Crystal	Case	Functional	Remark	Result
Zr(NEtMe)4 adsorbed on hydroxylated α-Al2O3(0001), with 15.3 bridging OH per nm²	coverage 0.73 per nm², intact	r²SCAN+rVV10	-	surface deformation energy 0.30 eV; adsorbate strain energy (distortion/interaction analysis) 0.96 eV; adsorbate-surface interaction energy E_int at the adsorbed geometry -2.57 eV; nonlocal dispersion component of E_ads -1.06 eV
an isolated pair of neutral Cl and Tc atoms	lowest electronic state found, relative to the separate atoms	scalar-relativistic ωB97M-V	not checked against measurements	interaction energy at a separation of 2 Å -3.169 eV
the gas-phase reaction Zn(nPr)2 → Zn(nPr) + nPr	-	ωB97M-V//PBE0-D3(BJ)	this method missed its lab check	bond dissociation energy at 298 K (as an enthalpy) 282.4 kJ mol⁻¹; reaction Gibbs free energy at 298 K and 1 bar 223 kJ mol⁻¹; reaction Gibbs free energy at 500 K and 1 bar 180 kJ mol⁻¹; reaction Gibbs free energy at 700 K and 1 bar 138 kJ mol⁻¹
the gas-phase dissociative electron attachment e⁻ + VO(OMe)3 → V(OMe)3⁻ + O	-	B2GP-PLYP-D3(BJ)//ωB97X-D3(BJ)	not checked against measurements	thermochemical threshold Eth(0 K) 6.31 eV